Computed values

r²SCAN gives a neutral I vacancy (site 1 of 3) in Rb2CoI4 [P21/m] (28-atom cell) a net spin moment of the cell of 11 μB and a largest spin moment on one atom of 2.487 μB.